Simulation summary

Task: estimate the RPBE on rescaled rev-vdW-DF2 geometries result for indiffusion of atomic hydrogen at the nickel/silicon-terminated NiSi(010) surface (axes b < a < c, the most weakly bound atom of an adsorbed layer of 10.4 H atoms/nm² (6 per cell), with the others left on the surface, from its most stable site up to 2.15 Å deep to that 2.15 to 4.3 Å deep) (remark: not checked against measurements; not the effective barrier, as the route passes a lower minimum that would trap the atom).
Answer: E_TS − E_IS without zero-point energy 0.29 eV

Q: What does BEEF-vdW on rescaled rev-vdW-DF2 geometries give for migration of atomic oxygen out toward the Al-terminated (001) face of θ-phase CuAl2 (the most weakly bound atom of an adsorbed layer of 5.5 O atoms/nm² (4 per cell), with the others left on the surface, from its most stable site 2.15 to 5 Å deep to that up to 2.15 Å deep) (remark: not checked against measurements; not the effective barrier, as the route passes a lower minimum that would trap the atom)?
A: The E_TS − E_IS without zero-point energy is 1.29 eV.

Q: What does r²SCAN+rVV10 on rescaled rev-vdW-DF2 geometries give for outward diffusion of O at the Rh(100) surface (1.7 O atoms/nm², from its most stable site 2.15 to 4.3 Å deep to that up to 2.15 Å deep) (remark: not checked against measurements; the saddle leads to a state with a displaced host atom; not the effective barrier, as the route passes a lower minimum that would trap the atom)?
A: The E_TS − E_IS without zero-point energy is 1.48 eV.

Q: What does r²SCAN+rVV10 on rescaled rev-vdW-DF2 geometries give for inward nitrogen diffusion at WSi2(112) (tetragonal phase, Si-terminated) (1.2 N atoms/nm², from its most stable site up to 2.15 Å deep to that 2.15 to 4.3 Å deep) (remark: not checked against measurements; not the effective barrier, as the route passes a lower minimum that would trap the atom)?
A: The E_TS − E_IS without zero-point energy is 1.28 eV.